Calculated properties

compound; symmetry; case; theory; remark; D(E) averaged from about 0.4 eV below to about 0.4 eV above EF [states/eV per atom]
Os; P63/mmc; Pt substituting for Os, 1 in 36; GGA-PBE; -; 0.607
monoclinic Pt3IrGe2Si2; Pm; As incorporated on the Ge sublattice (next to 2 Ge, 1 Ir and 5 Pt), 12.5% As doping; revPBE; -; 0.284
tetragonal PdSnCd2Li4; P4/mmm; -; LAK; -; 0.264
monoclinic AlGa; Pm; Zn incorporated on the Al sublattice (next to 8 Al and 4 Ga), site fraction 1/16; GGA-PBEsol; doubtful; 0.339
orthorhombic IrTiO4; Cmmm; N incorporated on the O sublattice (next to 2 Ir and 1 Ti), 12.5% N doping; GGA-PBEsol; -; 0.288
Zr3WO8; P1; -; GGA-PBE; doubtful; 0.391
rhombohedral ScMg; R-3m; neutral native Mg interstitial, periodic cell with 32 atoms; r²SCAN; -; 0.865
CsTaTe3; P63/mmc; Rb substituting for Cs, 1 in 6; GGA-PBE; doubtful: the cells may differ in a second way, such as a distortion that only some of them made, so their differences needn't come from the stated change; 0.390
face-centered cubic palladium; -; -; PW91; doubtful; 1.668
trigonal SnNbS4; P-3m1; Sb incorporated on the S sublattice (next to 3 Nb), 25% Sb doping; PBE+D3(BJ); -; 0.372
A15 Nb3Pt; Pm-3n; neutral H interstitial, 32-atom cell; r²SCAN; -; 0.925
Mo; Im-3m; -; r²SCAN; -; 0.599